tetragonal Ru2TiY [P4/mmm, #123] / PBEsol / average DOS within approximately ±0.2 eV of the Fermi level: 0.474 states/eV per atom / average vF: 5.938 10⁵ m/s / Hill shear modulus: 66.33 GPa / VRH-averaged elastic modulus E: 175.7 GPa / single-crystal elastic constant C11: 305.9 GPa / single-crystal elastic constant C12: 89.55 GPa
Ir5Pt [Cmmm], +2% biaxial strain in the (001) plane / HSE12s / average DOS within approximately ±0.2 eV of the Fermi level: 0.816 states/eV per atom / strain energy Es: 21.36 meV atom⁻¹ / average in-plane stress (tensile positive): 11.65 GPa
trigonal KRb2At3 [P-3m1, #164] / PET-MAD-S 1.6 (machine-learned potential) / mean atomic volume: 54.8 Å³/atom
tetragonal In3AlCd2Y6 [I4mm, #107] / PET-MAD-S 1.6 (machine-learned potential) (remark: without LO-TO splitting) / highest optical phonon frequency at Γ: 227 1/cm